Calculated properties

According to r2SCAN-D4/SMD//B3LYP-D4, HF attack in aqueous solution that breaks the Si–Si bond of the silicon model compound SiH₃-SiH₃ (associative pathway, 3 additional explicit waters, etchant concentration 1 mol/L) (remark: this method missed its lab check) has a Gibbs energy of the reactant complex relative to the separated reactants (25 °C) of 28.3 kJ/mol, a Gibbs energy of the intermediate relative to the separated reactants (adduct, 25 °C) of 79.6 kJ/mol, a Gibbs energy of the second transition state relative to the separated reactants (Si-Si breaks and 2 H transfers, 25 °C) of 104.2 kJ/mol and a Gibbs energy of the product complex relative to the separated reactants (25 °C) of -47.8 kJ/mol.

According to r2SCAN-D4/SMD//B3LYP-D4, wet-chemical Si-H bond oxidation by aqueous HOCl in a Si(SiH₃)₃-H cluster representing silicon (microsolvated by 3 additional waters, 1 mol/L etchant, concerted oxidation) (remark: this method missed its lab check) has a Gibbs energy of the reactant complex relative to the separated reactants (25 °C) of 30.7 kJ/mol, a Gibbs energy of the transition state relative to the separated reactants (Si-O forms, H-O forms, Si-H breaks, O-Cl breaks and 2 H transfers, 25 °C) of 79.5 kJ/mol and a Gibbs energy of the product complex relative to the separated reactants (25 °C) of -317.4 kJ/mol.

At the ωB97M-V/C-PCM//B3LYP-D4 level, the aqueous cleavage of the Ga-N bond of Ga(OH)2(H2O)-NHGa(OH)2(H2O) (a cluster model of GaN) by NH3 (3 further explicit waters, etchant at 1 mol/L, a path on which the metal first binds the new group) (remark: this method missed its lab check; includes the metal's uptake of water; the metal may hold too few waters; forms with a further bridge, which can be much lower, were left out) shows a Gibbs energy of the reactant complex relative to the separated reactants (25 °C) of -26.3 kJ/mol, a Gibbs energy of the first transition state relative to the separated reactants (Ga-N forms, 25 °C) of 14.5 kJ/mol, a Gibbs energy of the intermediate relative to the separated reactants (with the bond whole and a new group other than water on the metal, 25 °C) of -15.1 kJ/mol, a Gibbs energy of the second transition state relative to the separated reactants (Ga-N breaks, 25 °C) of 28.2 kJ/mol and a Gibbs energy of the product complex relative to the separated reactants (25 °C) of -28.1 kJ/mol.

At the ωB97M-V/SMD//B3LYP-D4 level, the aqueous oxidation of the Si-H bond of Si(OH)2F-H by peracetic acid (3 further explicit waters, etchant at 1 mol/L, multistep oxidation) (remark: this method missed its lab check) shows a Gibbs energy of the reactant complex relative to the separated reactants (25 °C) of 14.6 kJ/mol, a Gibbs energy of the first transition state relative to the separated reactants (Si-O forms and H transfer, 25 °C) of 47.5 kJ/mol, a Gibbs energy of the intermediate relative to the separated reactants (adduct, 25 °C) of 43.2 kJ/mol and a Gibbs energy of the product complex relative to the separated reactants (25 °C) of -436.1 kJ/mol.

At the PBE0-D3(BJ)/SMD//B3LYP-D4 level, the aqueous cleavage of the Ge-Si bond of GeH2(SiH3)-SiH3 (a cluster model of SiGe) by OH⁻ (3 further explicit waters, etchant at 1 mol/L, direct path with no adduct) (remark: this method missed its lab check) shows a Gibbs energy of the reactant complex relative to the separated reactants (25 °C) of 33.8 kJ/mol, a Gibbs energy of the intermediate relative to the separated reactants (with the bond broken and a new group on the center, 25 °C) of 110.9 kJ/mol, a Gibbs energy of the second transition state relative to the separated reactants (H transfer, 25 °C) of 118.0 kJ/mol and a Gibbs energy of the product complex relative to the separated reactants (25 °C) of 41.0 kJ/mol.

According to r2SCAN-D4/SMD//B3LYP-D4, the aqueous oxidation of the Si-Si bond of SiH-Si across the dimer of a nine-atom cage cut from Si(100) and capped with H (a cluster model of silicon) by peracetic acid (microsolvated by 3 additional waters, 1 mol/L etchant, concerted oxidation) (remark: this method missed its lab check) has a Gibbs energy of the reactant complex relative to the separated reactants (25 °C) of 26.4 kJ/mol, a Gibbs energy of the transition state relative to the separated reactants (2 Si-O bonds form, Si-Si breaks, O-O breaks and 4 H transfers, 25 °C) of 72.2 kJ/mol and a Gibbs energy of the product complex relative to the separated reactants (25 °C) of -439.3 kJ/mol.

According to ωB97M-V/C-PCM//B3LYP-D4, the aqueous cleavage of the Ga-O bond of Ga(OH)2(H2O)-OIn(OH)2(H2O) (a cluster model of an oxide of In, Ga, Zn or Sn, such as IGZO or ITO) by oxalic acid (3 further explicit waters, etchant at 1 mol/L, a path on which the metal first binds the new group) (remark: this method missed its lab check; includes the metal's uptake of water; the metal may hold too few waters; forms with a further bridge, which can be much lower, were left out) has a Gibbs energy of the reactant complex relative to the separated reactants (25 °C) of 14.3 kJ/mol, a Gibbs energy of the first transition state relative to the separated reactants (Ga-O forms, 25 °C) of 48.6 kJ/mol, a Gibbs energy of the first intermediate relative to the separated reactants (with the bond whole and a new group other than water on the metal, 25 °C) of -42.2 kJ/mol, a Gibbs energy of the second transition state relative to the separated reactants (2 H transfers, 25 °C) of -13.2 kJ/mol, a Gibbs energy of the second intermediate relative to the separated reactants (with the bond whole and a new group other than water on the metal, 25 °C) of -13.2 kJ/mol and a Gibbs energy of the third transition state relative to the separated reactants (Ga-O breaks, 25 °C) of 8.0 kJ/mol.

At the ωB97M-V/C-PCM//B3LYP-D4 level, the aqueous cleavage of the Ge-Si bond of Ge(SiH3)(OH)2-SiH3 (a cluster model of SiGe) by OH⁻ with N(CH3)4⁺ (3 further explicit waters, etchant at 1 mol/L, its parts already together, associative path) (remark: this method missed its lab check) shows a Gibbs energy of the reactant complex relative to the separated reactants (25 °C) of -4.0 kJ/mol, a Gibbs energy of the first transition state relative to the separated reactants (Ge-O forms and 2 H transfers, 25 °C) of 21.7 kJ/mol, a Gibbs energy of the first intermediate relative to the separated reactants (adduct, 25 °C) of 5.6 kJ/mol, a Gibbs energy of the second transition state relative to the separated reactants (Ge-Si breaks, 25 °C) of 47.8 kJ/mol, a Gibbs energy of the second intermediate relative to the separated reactants (with the bond broken and a new group on the center, 25 °C) of 41.5 kJ/mol and a Gibbs energy of the third transition state relative to the separated reactants (H transfer, 25 °C) of 58.0 kJ/mol.

At the r2SCAN-D4/SMD//B3LYP-D4 level, aqueous-phase oxidation of the Ge-H bond in the Ge(GeH₃)₂F-H cluster model of Ge by the HO₂⁻ anion (extra explicit H2O: 3, etchant: 1 mol/L, reaction type: multistep oxidation) (remark: this method missed its lab check) shows a Gibbs energy of the reactant complex relative to the separated reactants (25 °C) of 12.3 kJ/mol, a Gibbs energy of the intermediate relative to the separated reactants (adduct, 25 °C) of -12.4 kJ/mol, a Gibbs energy of the second transition state relative to the separated reactants (H-O forms, Ge-H breaks, O-O breaks and H transfer, 25 °C) of 56.7 kJ/mol and a Gibbs energy of the product complex relative to the separated reactants (25 °C) of -378.3 kJ/mol.

According to ωB97M-V/SMD//B3LYP-D4, the aqueous cleavage of the Hf-O bond of Hf(OH)3-OAl(OH)2(H2O) (a cluster model of doped or mixed HfO2) by water (hydrolyzed in pure water, 3 more waters included explicitly) (remark: this method missed its lab check; includes the metal's uptake of water; the metal may hold too few waters; forms with a further bridge, which can be much lower, were left out) has a Gibbs energy of the reactant complex relative to the separated reactants (25 °C) of -83.6 kJ/mol, a Gibbs energy of the transition state relative to the separated reactants (Hf-O breaks, 25 °C) of -19.2 kJ/mol and a Gibbs energy of the product complex relative to the separated reactants (25 °C) of -73.7 kJ/mol.

According to LC-ωPBE-D3(BJ)/SMD//B3LYP-D4, the reaction of SiH₂(SiH₃)-SiH₃ with H₂O₂/HCl in water (Si-Si bond oxidation, silicon cluster model) (1 mol dm⁻³ preassociated etchant, 3 further water molecules treated explicitly, oxidation in one elementary step) (remark: this method missed its lab check) has a Gibbs energy of the reactant complex relative to the separated reactants (25 °C) of 27.9 kJ/mol, a Gibbs energy of the transition state relative to the separated reactants (2 Si-O bonds form, Si-Si breaks, O-O breaks and H transfer, 25 °C) of 165.1 kJ/mol and a Gibbs energy of the product complex relative to the separated reactants (25 °C) of -461.9 kJ/mol.

According to r2SCAN-D4/SMD//B3LYP-D4, aqueous-phase Ge–H bond cleavage by H2O in a Ge(GeH₃)(OH)₂–H cluster representing germanium (in neat water with 3 additional explicit waters, associative route) (remark: this method missed its lab check) has a Gibbs energy of the reactant complex relative to the separated reactants (25 °C) of 7.3 kJ/mol, a Gibbs energy of the intermediate relative to the separated reactants (adduct, 25 °C) of 84.3 kJ/mol, a Gibbs energy of the second transition state relative to the separated reactants (Ge-H breaks and H transfer, 25 °C) of 117.2 kJ/mol and a Gibbs energy of the product complex relative to the separated reactants (25 °C) of -10.7 kJ/mol.

According to ωB97M-V/SMD//B3LYP-D4, the aqueous oxidation of the Si-Si bond of SiF-Si at a corner of a ten-atom cage cut from silicon and capped with H, as on a (111) face (a cluster model of silicon) by H2O2 (extra explicit H2O: 3, etchant: 1 mol/L, reaction type: multistep oxidation) (remark: this method missed its lab check) has a Gibbs energy of the reactant complex relative to the separated reactants (25 °C) of 28.7 kJ/mol, a Gibbs energy of the intermediate relative to the separated reactants (adduct, 25 °C) of 75.2 kJ/mol, a Gibbs energy of the second transition state relative to the separated reactants (Si-O forms, Si-Si breaks, O-O breaks and 2 H transfers, 25 °C) of 87.4 kJ/mol and a Gibbs energy of the product complex relative to the separated reactants (25 °C) of -475.3 kJ/mol.

At the LC-ωPBE-D3(BJ)/SMD//B3LYP-D4 level, the aqueous cleavage of the Nb-N bond of NbO(OH)2-NHNbO(OH)2 (a cluster model of the oxidised surface of a nitride of Nb) by HF (3 further explicit waters, etchant at 1 mol/L, a path on which the metal first binds the new group) (remark: this method missed its lab check; includes the metal's uptake of water; the metal may hold too few waters; forms with a further bridge, which can be much lower, were left out) shows a Gibbs energy of the reactant complex relative to the separated reactants (25 °C) of -44.1 kJ/mol, a Gibbs energy of the intermediate relative to the separated reactants (with the bond whole and a new group other than water on the metal, 25 °C) of -100.1 kJ/mol, a Gibbs energy of the second transition state relative to the separated reactants (Nb-N breaks and H transfer, 25 °C) of -56.5 kJ/mol and a Gibbs energy of the product complex relative to the separated reactants (25 °C) of -131.8 kJ/mol.

According to PBE0-D3(BJ)/SMD//B3LYP-D4, Al–O bond cleavage by H₃PO₄ in the aluminum silicate cluster model Al(OH)₂(H₂O)-OSi(OH)₃ in aqueous solution (explicit solvation by 3 further H2O, 1 mol dm⁻³ etchant, mechanism in which the metal first coordinates the new ligand) (remark: this method missed its lab check; includes the metal's uptake of water; the metal may hold too few waters; forms with a further bridge, which can be much lower, were left out) has a Gibbs energy of the reactant complex relative to the separated reactants (25 °C) of -26.2 kJ/mol, a Gibbs energy of the first transition state relative to the separated reactants (Al-O forms, 25 °C) of -0.9 kJ/mol, a Gibbs energy of the first intermediate relative to the separated reactants (with the bond whole and a new group other than water on the metal, 25 °C) of -7.5 kJ/mol, a Gibbs energy of the second transition state relative to the separated reactants (2 H transfers, 25 °C) of -8.6 kJ/mol, a Gibbs energy of the second intermediate relative to the separated reactants (with the bond whole and a new group other than water on the metal, 25 °C) of -45.3 kJ/mol and a Gibbs energy of the third transition state relative to the separated reactants (2 H transfers, 25 °C) of -10.4 kJ/mol.

At the ωB97M-V/C-PCM//B3LYP-D4 level, the aqueous cleavage of the Si-O bond of Si(OH)2F-OSi(OH)3 (a cluster model of SiO2) by H2O2 (keeping its O-O bond) (3 further explicit waters, etchant at 1 mol/L, associative path) (remark: this method missed its lab check) shows a Gibbs energy of the reactant complex relative to the separated reactants (25 °C) of 10.9 kJ/mol, a Gibbs energy of the first transition state relative to the separated reactants (Si-O forms and H transfer, 25 °C) of 51.7 kJ/mol, a Gibbs energy of the first intermediate relative to the separated reactants (adduct, 25 °C) of 52.3 kJ/mol, a Gibbs energy of the second transition state relative to the separated reactants (H transfer, 25 °C) of 72.2 kJ/mol, a Gibbs energy of the second intermediate relative to the separated reactants (adduct, 25 °C) of 69.1 kJ/mol and a Gibbs energy of the third transition state relative to the separated reactants (Si-O breaks, 25 °C) of 73.6 kJ/mol.

According to LC-ωPBE-D3(BJ)/SMD//B3LYP-D4, the aqueous cleavage of the Si-O bond of Si(OH)2(O⁻)-OSiH3 (a cluster model of SiO2 in an alkali) by OH⁻ (associative pathway, 3 additional explicit waters, etchant concentration 1 mol/L) (remark: this method missed its lab check; continuum solvation is poor at so high a charge) has a Gibbs energy of the reactant complex relative to the separated reactants (25 °C) of 3.9 kJ/mol, a Gibbs energy of the first transition state relative to the separated reactants (Si-O forms, 25 °C) of 61.0 kJ/mol, a Gibbs energy of the intermediate relative to the separated reactants (adduct, 25 °C) of 42.7 kJ/mol, a Gibbs energy of the second transition state relative to the separated reactants (Si-O breaks, 25 °C) of 45.0 kJ/mol and a Gibbs energy of the product complex relative to the separated reactants (25 °C) of -2.1 kJ/mol.

At the PBE0-D3(BJ)/SMD//B3LYP-D4 level, Si–O bond cleavage in Si(OH)₃-OSi(OH)₃ (a cluster model of SiO₂) by OH⁻ in aqueous solution (no further explicit waters, etchant at 1 mol/L, associative path) (remark: this method missed its lab check; with so few waters the separated reactants lie too high, so the etchant seems too reactive) shows a Gibbs energy of the reactant complex relative to the separated reactants (25 °C) of -71.9 kJ/mol, a Gibbs energy of the first transition state relative to the separated reactants (Si-O forms and H transfer, 25 °C) of -30.9 kJ/mol, a Gibbs energy of the intermediate relative to the separated reactants (adduct, 25 °C) of -50.6 kJ/mol, a Gibbs energy of the second transition state relative to the separated reactants (Si-O breaks, 25 °C) of -30.0 kJ/mol and a Gibbs energy of the product complex relative to the separated reactants (25 °C) of -60.4 kJ/mol.

At the ωB97M-V/SMD//B3LYP-D4 level, the aqueous cleavage of the Si-Si bond of SiH3-SiH3 (a cluster model of silicon) by water (helped by F⁻) (3 extra explicit H2O, [etchant] = 1 M, direct route, no adduct) (remark: this method missed its lab check) shows a Gibbs energy of the reactant complex relative to the separated reactants (25 °C) of 28.1 kJ/mol, a Gibbs energy of the intermediate relative to the separated reactants (with the bond broken and a new group on the center, 25 °C) of 86.3 kJ/mol, a Gibbs energy of the second transition state relative to the separated reactants (3 H transfers, 25 °C) of 91.5 kJ/mol and a Gibbs energy of the product complex relative to the separated reactants (25 °C) of -56.1 kJ/mol.

According to PBE0-D3(BJ)/SMD//B3LYP-D4, the cleavage of the Si–Sn bond by aqueous F⁻ in the SiH₃-SnH₃ cluster model of SiGeSn (associative pathway, 3 additional explicit waters, etchant concentration 1 mol/L) (remark: this method missed its lab check) has a Gibbs energy of the reactant complex relative to the separated reactants (25 °C) of 30.6 kJ/mol, a Gibbs energy of the first transition state relative to the separated reactants (Si-F forms, 25 °C) of 59.7 kJ/mol, a Gibbs energy of the first intermediate relative to the separated reactants (adduct, 25 °C) of 33.2 kJ/mol, a Gibbs energy of the second intermediate relative to the separated reactants (with the bond broken and a new group on the center, 25 °C) of 29.8 kJ/mol, a Gibbs energy of the third intermediate relative to the separated reactants (with the bond broken and a new group on the center, 25 °C) of 29.7 kJ/mol and a Gibbs energy of the fourth transition state relative to the separated reactants (H transfer, 25 °C) of 65.4 kJ/mol.

At the ωB97M-V/C-PCM//B3LYP-D4 level, the aqueous cleavage of the Si-Si bond of SiH(OH)-SiH2 in the ring SiH(OH)(SiH2)3 (a cluster model of amorphous silicon) by F⁻ (associative pathway, 3 additional explicit waters, etchant concentration 1 mol/L) (remark: this method missed its lab check) shows a Gibbs energy of the reactant complex relative to the separated reactants (25 °C) of 20.4 kJ/mol, a Gibbs energy of the first transition state relative to the separated reactants (Si-F forms, 25 °C) of 32.1 kJ/mol, a Gibbs energy of the first intermediate relative to the separated reactants (adduct, 25 °C) of 12.9 kJ/mol, a Gibbs energy of the second intermediate relative to the separated reactants (with the bond broken and a new group on the center, 25 °C) of -20.0 kJ/mol, a Gibbs energy of the third transition state relative to the separated reactants (H transfer, 25 °C) of -4.5 kJ/mol and a Gibbs energy of the product complex relative to the separated reactants (25 °C) of -109.0 kJ/mol.

At the LC-ωPBE-D3(BJ)/SMD//B3LYP-D4 level, the aqueous cleavage of the Si-Ge bond of SiH(GeH3)2-GeH3 (a cluster model of SiGe) by OH⁻ (3 further explicit waters, etchant at 1 mol/L, associative path) (remark: this method missed its lab check) shows a Gibbs energy of the reactant complex relative to the separated reactants (25 °C) of 33.8 kJ/mol, a Gibbs energy of the first transition state relative to the separated reactants (Si-O forms, 25 °C) of 63.4 kJ/mol, a Gibbs energy of the first intermediate relative to the separated reactants (adduct, 25 °C) of 45.0 kJ/mol, a Gibbs energy of the second intermediate relative to the separated reactants (with the bond broken and a new group on the center, 25 °C) of 46.7 kJ/mol, a Gibbs energy of the third transition state relative to the separated reactants (H transfer, 25 °C) of 46.3 kJ/mol and a Gibbs energy of the product complex relative to the separated reactants (25 °C) of -32.2 kJ/mol.

According to ωB97M-V/C-PCM//B3LYP-D4, Si-F bond cleavage in SiH(SiH₃)₂-F (cluster model of halogen-etched Si) by aqueous OH⁻ (associative pathway, 3 additional explicit waters, etchant concentration 1 mol/L) (remark: this method missed its lab check) has a Gibbs energy of the reactant complex relative to the separated reactants (25 °C) of 35.8 kJ/mol, a Gibbs energy of the intermediate relative to the separated reactants (adduct, 25 °C) of -24.4 kJ/mol, a Gibbs energy of the second transition state relative to the separated reactants (Si-F breaks, 25 °C) of -15.2 kJ/mol and a Gibbs energy of the product complex relative to the separated reactants (25 °C) of -30.3 kJ/mol.

At the PBE0-D3(BJ)/SMD//B3LYP-D4 level, the aqueous cleavage of the Zn-O bond of Zn(OH)(H2O)2-OZn(OH)(H2O)2 (a cluster model of an oxide of In, Ga, Zn or Sn, such as IGZO or ITO) by two HF (with 3 extra waters treated explicitly, 1 mol L⁻¹ preassembled etchant, metal first coordinates the incoming group) (remark: this method missed its lab check; includes the metal's uptake of water; the metal may hold too few waters; forms with a further bridge, which can be much lower, were left out) shows a Gibbs energy of the reactant complex relative to the separated reactants (25 °C) of -66.2 kJ/mol, a Gibbs energy of the first transition state relative to the separated reactants (Zn-F forms, 25 °C) of -47.1 kJ/mol, a Gibbs energy of the first intermediate relative to the separated reactants (with the bond whole and a new group other than water on the metal, 25 °C) of -70.8 kJ/mol, a Gibbs energy of the second transition state relative to the separated reactants (H transfer, 25 °C) of -46.7 kJ/mol, a Gibbs energy of the second intermediate relative to the separated reactants (with the bond whole and a new group other than water on the metal, 25 °C) of -48.6 kJ/mol and a Gibbs energy of the third transition state relative to the separated reactants (Zn-O breaks, 25 °C) of -32.7 kJ/mol.